DFT results

Crystal & Space group & System & Method & Remark & Result \\
\hline
InZnAgSe3 & Cm, no. 8 & - & DFT-HSE06 & - & average volume per atom 26 A^3/atom \\
Cu2I3 & Cc & (010) surface, 12.3 Å film & r2SCAN+SOC & - & D(E) averaged from about 0.2 eV below to about 0.2 eV above EF 0.845 states/eV per atom \\
MoW2N3 & P1, no. 1 & neutral Mo monovacancy, 36-atom supercell, referenced to the pure elements & DFT (LDA) & doubtful: it includes the strain energy of another functional's geometry & formation energy E_f -1.1 eV \\
Pd2Ge & P31m, no. 157 & Ge-site Pb (site 1 of 2), 1/9 substitution & r2SCAN+rVV10 & - & ΔE_sub 1.6 eV \\
InTa2Se2S2 & Imm2, no. 44 & (100) surface plane, 8.5 Å thick & DFT (LDA) & - & work function Φ 4.3 eV \\
MoW2Nb2 & Fmm2, no. 42 & (010) surface plane, 4.5 Å thick & DFT-PBEsol & - & D(E) averaged from about 0.2 eV below to about 0.2 eV above EF 1.157 states/eV per atom \\
Mo2TlPrO8 & P4/nnc, no. 126 & - & DFT-r2SCAN & - & maximum local spin moment 1.826 μ_B \\
cubic Laves phase Co2Yb & - & Co-site Mn, 1/16 substitution & DFT-r2SCAN & 4f moments left out & D(E) averaged from about 0.4 eV below to about 0.4 eV above EF 0.750 states/eV per atom; spin polarization near EF -66.01 %; total spin moment per cell 23.57 μ_B; maximum local spin moment 3.394 μ_B \\
Co7Hf4Ge6 & Im-3m, no. 229 & Co-site vanadium (6-fold site), doped with 14.3% vanadium & DFT-r2SCAN & - & unit-cell edge length a 7.832 Å; average nearest-neighbor distance at the 6-coordinate dopant site 2.528 Å; change in average atomic volume 2.048 % \\
ordered PtSe1.2Te0.8 & P-3m1, no. 164 & Te-site P (site 2 of 2), 1/12 substitution & r2SCAN+D3(BJ) & - & D(E) averaged from about 0.4 eV below to about 0.4 eV above EF 0.308 states/eV per atom \\
YCaTeSe & R3m, no. 160 & (11-20) surface plane, 6.3 Å thick & DFT-r2SCAN & - & work function Φ 2.7 eV \\
MoLu2O6 & I-42m, no. 121 & (101) surface plane, 3.9 Å thick & DFT-HSE06 & - & average nearest-neighbor distance 1.906 Å; film thickness measured between the outermost atomic centers 2.391 Å; minimum atomic pair distance r_min 1.755 Å \\
BeGePAs & Cc, no. 9 & P-site Sb, 1/8 substitution & DFT-HSE06 & - & theoretical width of the largest electronic gap close to EF 1.273 eV; theoretical energy gap between occupied and unoccupied states 1.273 eV \\
RhInSr3O6 & R-3c, no. 167 & Rh-site Ni, 1/4 substitution & WC & - & theoretical width of the largest electronic gap close to EF 0.892 eV; theoretical energy gap between occupied and unoccupied states 0.000 eV \\
Al4CoFe2 & I4/mmm, no. 139 & Al-site Ni, 1/16 substitution & optPBE-vdW & doubtful: it includes the strain energy of another functional's geometry & ΔE_sub 1.5 eV \\
CsKSiH6 & F-43m & - & DFT (LDA) & doubtful: it includes the strain energy of another functional's geometry & ΔEf -0.3 eV/atom \\
copper metagermanate (CuGeO3) & P2_1/c, no. 14 & (010) surface plane, 10.1 Å thick & HISS & - & E_vac − E_VBM 8.8 eV \\
Pt2CoFe & I4/mmm, no. 139 & - & DFT (LDA) & - & magnetic moment per atom 1.3 μB per atom \\
In5Te2SeS2 & C2/m & neutral Se-on-Te antisite, 30-atom cell, from the pure elements & BEEF-vdW & doubtful: it includes the strain energy of another functional's geometry & formation energy E_f -0.5 eV \\
Cr3Ta4 & Cmmm, no. 65 & Ta-site vanadium (15-fold site), 1/16 substitution & OFR2 & doubtful: it includes the strain energy of another functional's geometry & ΔE_sub 0.6 eV \\
SnPd4BaP2 & P4/mmm, no. 123 & neutral P-on-Sn antisite, 32-atom supercell, referenced to the pure elements & SevenNet-0 (machine-learned potential) & - & formation energy E_f 0.1 eV \\
Mo2TiS3Se3 & Cm, no. 8 & 2D sheet, 2 monolayers & HSE06+D3 & - & average nearest-neighbor distance 2.414 Å; out-of-plane distance between the outermost atoms 9.758 Å; average layer-to-layer distance 6.343 Å \\
TaWMo2Ge4Si4 & Imm2 & - & DFT-r2SCAN & - & ρ_calc 9.173 g/cm3; average nearest-neighbor distance 2.647 Å; unit-cell edge length a 4.639 Å; b-axis length 9.274 Å; c lattice constant 8.075 Å; average bond length from W to its 10 closest atoms 2.672 Å \\
GaMoO4 & I4_1md, no. 109 & neutral Mo-on-Ga antisite, 36-atom simulation cell & r2SCAN+D3(BJ) & - & theoretical energy gap between occupied and unoccupied states 0.000 eV \\